Calculations on the (001) surface of HgMnO$_{3}$ (P$\bar{1}$, no. 2) (on: cation) with r2SCAN+U yield an energy of adsorption of H$_{2}$O at a metal or metalloid ion site of -0.73 eV, an energy of adsorption of NH$_{3}$ at a metal or metalloid ion site of -1.09 eV and a H$_{2}$O adsorption energy minus NH$_{3}$ adsorption energy on a metal/metalloid cation of 0.35 eV.

Calculations on the (100) surface of Mn$_{2}$GeO$_{6}$ (Cmmm, no. 65) (on: cation) with r²SCAN yield an energy of adsorption of H$_{2}$O at a metal or metalloid ion site of -1.42 eV, an energy of adsorption of NH$_{3}$ at a metal or metalloid ion site of -1.88 eV and a H$_{2}$O adsorption energy minus NH$_{3}$ adsorption energy on a metal/metalloid cation of 0.46 eV.

Calculations on the (11$\bar{1}$) surface of TiO$_{2}$ (titania) (C2/m, no. 12) (on: cation) with r2SCAN+U yield an energy of adsorption of H$_{2}$O at a metal or metalloid ion site of -0.91 eV, an energy of adsorption of NH$_{3}$ at a metal or metalloid ion site of -1.18 eV and a H$_{2}$O adsorption energy minus NH$_{3}$ adsorption energy on a metal/metalloid cation of 0.26 eV.

With r2SCAN+U, we obtain for the (10$\bar{1}$) surface of AuTaV$_{2}$O$_{8}$ (C2/m, no. 12) (on: cation) an energy of adsorption of H$_{2}$O at a metal or metalloid ion site of -1.19 eV, an energy of adsorption of NH$_{3}$ at a metal or metalloid ion site of -1.54 eV and a H$_{2}$O adsorption energy minus NH$_{3}$ adsorption energy on a metal/metalloid cation of 0.35 eV.

Calculations on the (10-14) surface of GaRh3O6 (R-3) (on: cation) with r²SCAN yield an energy of adsorption of H$_{2}$O at a metal or metalloid ion site of -1.46 eV, an energy of adsorption of NH$_{3}$ at a metal or metalloid ion site of -1.97 eV and a H$_{2}$O adsorption energy minus NH$_{3}$ adsorption energy on a metal/metalloid cation of 0.52 eV.

With r²SCAN, we obtain for the (0001) surface of InIr(BO3)2 (R-3) (on: cation) (remark: with the H2O split) an energy of adsorption of H$_{2}$O at a metal or metalloid ion site of -1.70 eV.

Calculations on the (001) surface of MgCoAlO$_{4}$ (Imma, no. 74) with r²SCAN yield an energy of adsorption of H$_{2}$O at a metal or metalloid ion site of -1.02 eV and an energy of adsorption of CO at a metal or metalloid ion site of -1.41 eV.

Calculations on the (10-14) surface of Ra2CeOsO6 (R-3m) with r²SCAN (remark: with the H2O split) yield an energy of adsorption of H$_{2}$O at a metal or metalloid ion site of -1.17 eV.

Calculations on the (001) surface of Cd2CoTeO6 (P21/c) (on: cation, u: Co 4.5) with r2SCAN+U with 4.5 eV on Co yield an energy of adsorption of H$_{2}$O at a metal or metalloid ion site of -1.21 eV.

Calculations on the (110) surface of AlIrV2O8 (C2/m) with r2SCAN+U yield an energy of adsorption of H$_{2}$O at a metal or metalloid ion site of -1.39 eV, an energy of adsorption of NH$_{3}$ at a metal or metalloid ion site of -2.04 eV and a H$_{2}$O adsorption energy minus NH$_{3}$ adsorption energy on a metal/metalloid cation of 0.65 eV.